Formula  Case  Method  Remark  Segregation energy from its most stable form, which pushes one Co off its site into an interstice, in bulk CoSi2 (negative if bound) (most stable site) [eV]
interstitial F at the coincidence interface of Si-terminated CoSi2(111) with Si-terminated 3C-SiC(111)  one solute atom per 1.10 nm², matched at 9:13 surface cells, rotated by 13.9°, SiC strained by 1.5% and 1.5%  PBEsol  not checked against measurements; an idealized interface, with no sites tried inside the SiC  -1.51